DFT results

Ni₅B₂ in C2/c, u: 8.5, double counting: fixed, bands: r2scan, kelvin: 600
functional: r2SCAN+DMFT at 600 K with U = 8.5 eV and a fixed double counting, paramagnetic
paramagnetic DMFT band gap: 0.0 eV
m*/m_band (DMFT): 1.32
Sommerfeld coefficient γ per formula unit from DMFT: 9.3 mJ/(mol K²)
largest long-time local moment (z component, paramagnetic DMFT): 0.06 Bohr magnetons
largest instantaneous local magnetic moment along one axis from DMFT: 1.02 Bohr magnetons

Bi₂(TeO₄)(TeO₃)₂ in C2/c
functional: HSE06
cell volume per atom: 17.1 Å3/atom

Na₂HgGeSe₄ in I-42m
functional: the RPA on formation and cohesion (on r2SCAN's orbitals)
RPA formation energy: -0.74 eV atom⁻¹
E_coh (RPA): 2.71 eV atom⁻¹

TbFe2Al in P-3m1
functional: r²SCAN
cell volume per atom: 16.9 Å3/atom